the Ge2Pt (100) surface (Pnnm) (5.8 Å film) was studied in rSCAN, where its density of states within about 0.2 eV of the Fermi level equals 0.542 states/eV per atom. Within optB88-vdW, a thin (010)-oriented layer of MoTi (about 12 Å thick ({110} on the underlying cubic axes)) is found to have a density of states within about 0.2 eV of the Fermi level of 1.223 states/eV per atom. Within PBEsol, PtNiGeSi (P21/m) is found to have a density of states within about 0.2 eV of the Fermi level of 0.369 states/eV per atom. Au3CuSn4 (C2/m) was studied in PBEsol, where its density of states within about 0.2 eV of the Fermi level equals 0.329 states/eV per atom. Within PBEsol, the AuCoLi2Mg4 (11-20) surface (R-3m) (6.8 Å film) is found to have a density of states within about 0.2 eV of the Fermi level of 0.633 states/eV per atom. The (100) surface of theta-Al2Cu (I4/mcm) (9.0 Å film) was studied in PBEsol (remark: doubtful), where its density of states within about 0.2 eV of the Fermi level equals 0.388 states/eV per atom. Within PBE, a thin (001)-oriented layer of AgCuSn (about 13 Å thick) is found to have a density of states within about 0.2 eV of the Fermi level of 0.453 states/eV per atom. A thin (111)-oriented layer of BBe2 (about 11 Å thick) was studied in PBE, where its density of states within about 0.2 eV of the Fermi level equals 0.317 states/eV per atom.